Computed values

Calculations on RuMo2B2 (Pnnm) (r2SCAN structure, axes c < a < b) with DFT (PBEsol) yield a ballistic conductance per unit area across the (111) plane of 0.691 ×10¹⁵ S/m².

Calculations on MgCu2-type LaAl2 with TASK (remark: not checked against measurements) yield a ballistic conductance per unit area across the (001) plane of 0.419 ×10¹⁵ S/m², a ballistic conductance per unit area across the (110) plane of 0.419 ×10¹⁵ S/m², a ballistic conductance per unit area across the (111) plane of 0.421 ×10¹⁵ S/m² and a ballistic conductance per area, mean over all planes of 0.421 ×10¹⁵ S/m².

With DFT (PBEsol), we obtain for InPdY (P-62m) (r2SCAN structure) a ballistic conductance per unit area across the (0001) plane of 0.599 ×10¹⁵ S/m², a ballistic conductance per unit area across the (10-10) plane of 0.352 ×10¹⁵ S/m², a ballistic conductance per unit area across the (11-20) plane of 0.352 ×10¹⁵ S/m² and a ballistic conductance per unit area across the (10-11) plane of 0.591 ×10¹⁵ S/m².

With HSE06 hybrid DFT, we obtain for ordered Mg0.5Cd0.5Ag (Fm-3m) (remark: not checked against measurements) a ballistic conductance per unit area across the (001) plane of 0.801 ×10¹⁵ S/m², a ballistic conductance per unit area across the (110) plane of 0.785 ×10¹⁵ S/m², a ballistic conductance per unit area across the (111) plane of 0.827 ×10¹⁵ S/m² and a ballistic conductance per area, mean over all planes of 0.804 ×10¹⁵ S/m².

With LAK, we obtain for InNi2Sc (Fm-3m) (r2SCAN structure) a ballistic conductance per unit area across the (001) plane of 0.719 ×10¹⁵ S/m², a ballistic conductance per unit area across the (110) plane of 0.814 ×10¹⁵ S/m² and a ballistic conductance per unit area across the (111) plane of 0.877 ×10¹⁵ S/m².

With LAK, we obtain for LaMgAg (P-62m) (r2SCAN structure) a ballistic conductance per unit area across the (0001) plane of 0.576 ×10¹⁵ S/m², a ballistic conductance per unit area across the (10-10) plane of 0.361 ×10¹⁵ S/m², a ballistic conductance per unit area across the (11-20) plane of 0.365 ×10¹⁵ S/m² and a ballistic conductance per unit area across the (10-11) plane of 0.537 ×10¹⁵ S/m².

With r2SCAN with spin–orbit coupling, we obtain for IrZrSi (Pnma) (r2SCAN structure, axes b < a < c) a ballistic conductance per unit area across the (001) plane of 0.395 ×10¹⁵ S/m², a ballistic conductance per unit area across the (100) plane of 0.309 ×10¹⁵ S/m², a ballistic conductance per unit area across the (010) plane of 0.401 ×10¹⁵ S/m², a ballistic conductance per unit area across the (110) plane of 0.365 ×10¹⁵ S/m², a ballistic conductance per unit area across the (101) plane of 0.378 ×10¹⁵ S/m² and a ballistic conductance per unit area across the (011) plane of 0.414 ×10¹⁵ S/m².

With r2SCAN with spin–orbit coupling, we obtain for CuScGe (P-62m) (r2SCAN structure) a ballistic conductance per unit area across the (0001) plane of 0.181 ×10¹⁵ S/m², a ballistic conductance per unit area across the (10-10) plane of 0.102 ×10¹⁵ S/m², a ballistic conductance per unit area across the (11-20) plane of 0.0985 ×10¹⁵ S/m² and a ballistic conductance per unit area across the (10-11) plane of 0.162 ×10¹⁵ S/m².

With LAK, we obtain for SrPtSi (P213) (r2SCAN structure) a ballistic conductance per unit area across the (001) plane of 0.173 ×10¹⁵ S/m², a ballistic conductance per unit area across the (110) plane of 0.186 ×10¹⁵ S/m² and a ballistic conductance per unit area across the (111) plane of 0.193 ×10¹⁵ S/m².

Calculations on Pt5Ba (P6/mmm) (r2SCAN structure) with LAK yield a ballistic conductance per unit area across the (0001) plane of 0.599 ×10¹⁵ S/m², a ballistic conductance per unit area across the (10-10) plane of 0.428 ×10¹⁵ S/m², a ballistic conductance per unit area across the (11-20) plane of 0.437 ×10¹⁵ S/m² and a ballistic conductance per unit area across the (10-11) plane of 0.579 ×10¹⁵ S/m².

With HSE06 hybrid DFT, we obtain for hexagonal Ni3N (r2SCAN structure) a ballistic conductance per unit area across the (0001) plane of 0.687 ×10¹⁵ S/m², a ballistic conductance per unit area across the (10-10) plane of 0.429 ×10¹⁵ S/m², a ballistic conductance per unit area across the (11-20) plane of 0.427 ×10¹⁵ S/m² and a ballistic conductance per unit area across the (10-11) plane of 0.552 ×10¹⁵ S/m².

With LAK, we obtain for Ga7Pt3 (Im-3m) (r2SCAN structure) a ballistic conductance per unit area across the (001) plane of 0.440 ×10¹⁵ S/m², a ballistic conductance per unit area across the (110) plane of 0.409 ×10¹⁵ S/m² and a ballistic conductance per unit area across the (111) plane of 0.413 ×10¹⁵ S/m².

Calculations on beta-WB (Cmcm) with r2SCAN meta-GGA (remark: not checked against measurements) yield a ballistic conductance per unit area across the (111) plane of 1.05 ×10¹⁵ S/m² and a ballistic conductance per area, mean over all planes of 1.05 ×10¹⁵ S/m².

Calculations on Ir3Y2Ge5 (Ibam) (r2SCAN structure, axes c < a < b) with DFT (PBEsol) yield a ballistic conductance per unit area across the (001) plane of 0.255 ×10¹⁵ S/m², a ballistic conductance per unit area across the (100) plane of 0.232 ×10¹⁵ S/m², a ballistic conductance per unit area across the (010) plane of 0.253 ×10¹⁵ S/m², a ballistic conductance per unit area across the (110) plane of 0.256 ×10¹⁵ S/m², a ballistic conductance per unit area across the (101) plane of 0.251 ×10¹⁵ S/m² and a ballistic conductance per unit area across the (011) plane of 0.258 ×10¹⁵ S/m².

Calculations on CaPd5 (P6/mmm) with r2SCAN meta-GGA (remark: not checked against measurements) yield a ballistic conductance per unit area across the (0001) plane of 0.902 ×10¹⁵ S/m², a ballistic conductance per unit area across the (10-10) plane of 0.615 ×10¹⁵ S/m², a ballistic conductance per unit area across the (11-20) plane of 0.631 ×10¹⁵ S/m², a ballistic conductance per unit area across the (10-11) plane of 0.866 ×10¹⁵ S/m² and a ballistic conductance per area, mean over all planes of 0.782 ×10¹⁵ S/m².

Calculations on Nb5Te4 (I4/m) (r2SCAN structure) with r2SCAN with spin–orbit coupling yield a ballistic conductance per unit area across the (001) plane of 0.396 ×10¹⁵ S/m², a ballistic conductance per unit area across the (100) plane of 0.263 ×10¹⁵ S/m², a ballistic conductance per unit area across the (110) plane of 0.264 ×10¹⁵ S/m², a ballistic conductance per unit area across the (101) plane of 0.381 ×10¹⁵ S/m² and a ballistic conductance per unit area across the (111) plane of 0.370 ×10¹⁵ S/m².